DFT results

Sc2AlGaN4 (Cm) | DFT-LDA | formation energy: -1.62 eV/atom
TiMo, (010) film, about 9 Å thick ({110} on the underlying cubic axes) | DFT (PBEsol) | density of states within about 0.2 eV of the Fermi level: 1.121 states/eV per atom
HfO2, film with its surfaces parallel to the (001) planes, thickness: approx. 10 Å | DFT (PBEsol) | lattice constant a: 3.987 Å | lattice constant b: 3.987 Å | mean distance to the nearest neighbour: 2.053 Å | height between the outermost atoms: 8.772 Å
MgZn2O3, (010) film, about 15 Å thick ({110} on the underlying cubic axes), with Cd for the outermost Zn | HSE06 hybrid DFT | electron affinity: 3.76 eV
GaP (R-3m), neutral oxygen at an interstitial site (O_i), 28 atoms per supercell | DFT (PBE) | computed widest gap near the Fermi level: 1.115 eV | computed gap between filled and empty levels: 1.115 eV [expt.: undoped GaP (phase not stated): band gap = 2.26 eV (near room temperature)]
ZrCuSi2 (P4/nmm), substitutional arsenic impurity at the silicon site (As_Si) (4-fold site), 1 in every 16 substituted | DFT (PBEsol) | substitution energy: -0.45 eV
(010)-oriented FeB-type TiSi surface, 5.4 Å thick film | DFT (PBEsol) | density of states within about 0.2 eV of the Fermi level: 0.612 states/eV per atom
(11-20)-oriented ZnSiN2 surface (R3m), 4.6 Å thick film | PBEsol+D3(BJ) | electron affinity: 4.55 eV
(010)-oriented TaMo4 surface (Fmmm), 6.7 Å thick film | DFT (PBE) (remark: doubtful: it includes the strain energy of another functional's geometry) | surface energy: 2.81 J/m2
B2 NiAl (Pm-3m) | DFT-LDA | density of states within about 0.2 eV of the Fermi level: 0.407 states/eV per atom | mean Fermi velocity: 7.139 10⁵ m/s
(010)-oriented Pt2SSe2Te surface (Cm), 3.8 Å thick film | DFT (PBE) | surface energy: 0.42 J/m2
W2MoS3Se3 (Cm) | PET-OMat-S+D3(BJ) (machine-learned potential) | shear modulus (Hill average): 36.24 GPa | Young's modulus (Hill average): 89.67 GPa | Poisson's ratio (Hill average): 0.237